r2SCAN predicts that the Mössbauer hyperfine parameters of 197Au in Au1 In4 La5 (space group P4/mmm) has an electric quadrupole splitting at the gold nucleus of 0.56 mm/s, an electric field gradient Vzz at Au of 5.29 ×10²¹ V/m² and an asymmetry parameter of the electric field gradient at Au of 0.00.
r2SCAN gives the 193Ir Mössbauer spectrum of Ca2IrPtAl4 (space group Amm2) an electric quadrupole splitting at the iridium nucleus of 2.89 mm/s, an electric field gradient Vzz at Ir of 18.6 ×10²¹ V/m² and an asymmetry parameter of the electric field gradient at Ir of 0.17.
r2SCAN gives the 193Ir Mössbauer spectrum of Zr4IrGa (space group I422) an electric quadrupole splitting at the iridium nucleus of -0.64 mm/s, an electric field gradient Vzz at Ir of -4.12 ×10²¹ V/m² and an asymmetry parameter of the electric field gradient at Ir of 0.00.
r²SCAN+rVV10 predicts that the 197Au Mössbauer spectrum of C16H18Au2Cl2S2 (space group P21/c) has an electric quadrupole splitting at the gold nucleus of -5.32 mm/s, an electric field gradient Vzz at Au of -50.1 ×10²¹ V/m² and an asymmetry parameter of the electric field gradient at Au of 0.13.
r2SCAN predicts that the Mössbauer hyperfine parameters of 197Au in Au1 Bi2 Rh1 (space group P-3m1) has an electric quadrupole splitting at the gold nucleus of -2.36 mm/s, an electric field gradient Vzz at Au of -22.3 ×10²¹ V/m² and an asymmetry parameter of the electric field gradient at Au of 0.00.
r2SCAN gives the 197Au Mössbauer spectrum of Sc3Au2Zn (space group P4/mmm) an electric quadrupole splitting at the gold nucleus of -0.48 mm/s, an electric field gradient Vzz at Au of -4.56 ×10²¹ V/m² and an asymmetry parameter of the electric field gradient at Au of 0.00.
r2SCAN predicts that the Mössbauer hyperfine parameters of 193Ir in Al3 Ir2 Pd1 Y3 (space group P-62m) has an electric quadrupole splitting at the iridium nucleus of 4.98 mm/s, an electric field gradient Vzz at Ir of 32.3 ×10²¹ V/m² and an asymmetry parameter of the electric field gradient at Ir of 0.00.
r2SCAN gives the Mössbauer hyperfine parameters of 193Ir in Al2 Ir1 Mn4 Ni1 (space group P-4m2) an electric quadrupole splitting at the iridium nucleus of -0.60 mm/s, an electric field gradient Vzz at Ir of -3.87 ×10²¹ V/m² and an asymmetry parameter of the electric field gradient at Ir of 0.00.
r2SCAN gives the Mössbauer hyperfine parameters of 197Au in As1 Au2 Ba6 (space group Pnnm) an electric quadrupole splitting at the gold nucleus of 0.77 mm/s, an electric field gradient Vzz at Au of 7.22 ×10²¹ V/m² and an asymmetry parameter of the electric field gradient at Au of 0.04.
r2SCAN gives the Mössbauer hyperfine parameters of 197Au in At4 Au1 K1 O12 (space group C2) an electric quadrupole splitting at the gold nucleus of 1.75 mm/s, an electric field gradient Vzz at Au of 16.4 ×10²¹ V/m² and an asymmetry parameter of the electric field gradient at Au of 0.16.
r2SCAN gives the 193Ir Mössbauer spectrum of CoIrSn4 (space group P4/mmm) an electric quadrupole splitting at the iridium nucleus of -0.16 mm/s.
r2SCAN gives the Mössbauer hyperfine parameters of 197Au in Ag1 Au1 Ge2 La2 (space group P-6m2) an electric quadrupole splitting at the gold nucleus of 4.64 mm/s, an electric field gradient Vzz at Au of 43.7 ×10²¹ V/m² and an asymmetry parameter of the electric field gradient at Au of 0.00.